r2SCAN+rVV10 run on Cs₂Hf₃Se₆ (C2/m), (131) surface plane finished: surface formation energy = 0.38 J/m^2
r2SCAN run on TiV3 (Cmmm) finished: net transport spin polarization along the majority-spin direction = 0.00 %, minimum plasma frequency over all directions = 3.11 eV, maximum plasma frequency over all directions = 4.63 eV, resistivity × mean free path (ρλ) = 8.7 10⁻¹⁶ Ω m², ρλ figure of merit along the optimum axis = 6.9 10⁻¹⁶ Ω m², ρλ figure of merit along the least favorable axis = 15.4 10⁻¹⁶ Ω m²